{"compound": "Ge1 Sb1 Sc1 Te4", "space_group": "R3m", "system": "(0001) plane strained biaxially by -1.5%", "method": "r2SCAN+rVV10", "out-of-plane strain normal to (0001) [%]": 1.598}
{"compound": "Sn2PtS6", "space_group": "P-3m1", "method": "rev-vdW-DF2", "elastic modulus C13 [GPa]": 21.61, "elastic modulus C33 [GPa]": 30.78, "elastic modulus C44 [GPa]": 14.79, "Poisson's ratio (Voigt–Reuss–Hill average)": 0.240}